* Ti₆Co₃Al₇ (space group Pmm2), +1.2% shear strain between [100] and [010]: PBE mean density of states in a window of roughly ±0.4 eV centred on E_F 0.916 states/eV per atom, DOS spin polarization near E_F 1.47 %, largest local magnetic moment (spin contribution) 0.335 μ_B, strain energy E_s 0.672 meV per atom, shear stress σ_s 1.215 GPa
* V₂WO₈ (space group Cm): r²SCAN largest local magnetic moment (spin contribution) 0.000 μ_B
* ordered PbHf₀.₅Ti₀.₅O₃ (space group P4/mmm): MACE-MPA-0+D3(BJ) (machine-learned potential) min. optical phonon freq. at Γ (imag. as negative) -182.9 cm⁻¹
* GeSb₂S₄, 2D sheet, on the lattice of GeSb2Se4: WC calculated VBM–CBM gap 0.00 eV
* Na₂HgI₄ (space group I4̄), -1% biaxial strain in the (001) plane: r²SCAN electron band mass 0.55 m0
* ordered Mg₀.₅Cd₀.₅S (space group P3m1), -1% uniaxial strain along [11-20]: CHGNet 0.3.0 (machine-learned potential) strain energy E_s 0.179 meV per atom, applied uniaxial stress (σ > 0 for tension) -0.217 GPa
* ordered W₀.₅Mo₀.₅Te₂, 2D sheet: MACE-MPA-0+D3(BJ) (machine-learned potential) formation energy from the elements -0.05 eV atom⁻¹
* In₃P₂As (space group P3m1): PET-OMat-S+D3(BJ) (machine-learned potential) average volume per atom 26.5 Å³ per atom